Calculated properties

Calculations on the gas-phase oxidative addition Ru(chd)(CO)2 + H2S → RuH(chd)(SH)(CO)2 (chd: 1,3-cyclohexadiene) with ωB97X-D3(BJ) (remark: a species has a lower, rearranged form; the path may end in a higher isomer of the product) yield a Hirshfeld charge on the Ru in the product of 0.30 e.
With ωB97X-D3(BJ), we obtain for the gas-phase oxidative addition Ru(PhEt) + Cl2 → Ru(PhEt)Cl2 (PhEt: ethylbenzene) a Hirshfeld charge on the Ru in the product of 0.40 e.